Computed values

* gaseous SbO2(OH)⁻, doublet, anion of: hydroxodioxoantimony: ωB97X-D3(BJ) shortest Sb–O bond length (central atom to ligand) 1.850 Å, center-to-ligand d_max(Sb–O) 2.005 Å, smallest angle between two Sb–O bonds at the same Sb atom 99 deg, widest angle at antimony between two Sb–O bonds 121 deg